Calculated properties

Calculations on a (110)-oriented surface of tetragonal FeCo₅ [P4/mmm] (3.5 Å film) with vdW-DF-C09 yield a work function of 4.4 eV.

Calculations on a (101)-oriented film of TaCu₅ (about 10 Å thick ({301} on the underlying tetragonal axes)) with hybrid DFT (HSE06) yield a work function of 4.4 eV.

With DFT (PBEsol), we obtain for a (112̄0)-oriented surface of rhombohedral Ti₂VMoC₄ [R3m] (6.0 Å film) a work function of 4.1 eV.

With hybrid DFT (HSE06), we obtain for a (112̄0)-oriented film of Sc₂SiS (about 7 Å thick ({110} on the underlying cubic axes), with Ga for the outermost Sc) a work function of 4.4 eV.

Calculations on the (001) surface of Ca2Pd6Ga [C2/m] (11.7 Å film) with hybrid DFT (HSE06) yield a work function of 4.8 eV.

With DFT (PBEsol), we obtain for the (010) surface of PtSeTe [P21/m] (9.8 Å film) a work function of 5.0 eV.

With TM, we obtain for the (100) surface of BaAu3Si [I4mm] (4.7 Å film) a work function of 3.3 eV.

Calculations on a (101̄0)-oriented surface of trigonal Pt₃Pd₂Zn₄ [P3̄m1] (11.1 Å film) with r2SCAN+rVV10+SOC yield a work function of 4.9 eV.

With DFT (r2SCAN), we obtain for the (11-20) surface of BaPd2Au [R-3m] (9.2 Å film) a work function of 3.5 eV.

With rVV10, we obtain for the (101) surface of MgLa2Co2 [P4/mbm] (8.7 Å film) a work function of 2.7 eV.

With hybrid DFT (HSE06), we obtain for a (112̄0)-oriented surface of rhombohedral HfZr₂NbN₄ [R3m] (6.4 Å film) a work function of 2.9 eV.

Calculations on the (10-10) surface of Zr2TiAl3 [P63/mmc] (14.0 Å film) with r2SCAN+SOC yield a work function of 3.9 eV.

With hybrid DFT (HSE06), we obtain for a (110) film of Mn2FeGa (about 8 Å thick, with Al for the outermost Ga) (remark: doubtful) a work function of 4.5 eV.

With DFT (r2SCAN), we obtain for a (100)-oriented surface of orthorhombic ordered Ba₀.₅Sr₀.₅Al [Cmcm] (9.0 Å film) a work function of 2.9 eV.

With hybrid DFT (HSE06), we obtain for a (100)-oriented film of CaCo₂P₂ (about 8 Å thick (on the ordered crystal's own axes), with Mg for the outermost Ca) a work function of 4.4 eV.

Calculations on a (112̄0)-oriented surface of rhombohedral Ag₅Cu₃ [R3m] (7.0 Å film) with DFT (r2SCAN) yield a work function of 4.2 eV.

With hybrid DFT (HSE06), we obtain for a (110)-oriented surface of tetragonal V₃Cr₅ [P4/mmm] (4.0 Å film) a work function of 4.7 eV.

With hybrid DFT (HSE06), we obtain for a (100)-oriented surface of monoclinic Au₃Ag₄Sn₂ [C2/m] (8.9 Å film) a work function of 4.5 eV.

Calculations on a (101)-oriented surface of tetragonal Nb₂Pt [I4/mcm] (8.0 Å film) with DFT (r2SCAN) yield a work function of 4.3 eV.

With HLE17, we obtain for a (010)-oriented surface of monoclinic PdTeSe [P2₁/m] (11.7 Å film) a work function of 6.1 eV.

Calculations on the (100) surface of Ti4Co [I4/m] (10.5 Å film) with DFT (r2SCAN) yield a work function of 3.7 eV.

With DFT (PBEsol), we obtain for a (010)-oriented surface of orthorhombic MnCoB₂ [Pmc2₁] (4.0 Å film) a work function of 4.7 eV.

With DFT (PBEsol), we obtain for the (110) surface of PtAu3 [Pmmm] (9.3 Å film) a work function of 5.5 eV.

Calculations on a (110)-oriented surface of monoclinic Sc₆S₅ [C2/m] (15.5 Å film) with DFT-LDA yield a work function of 3.1 eV.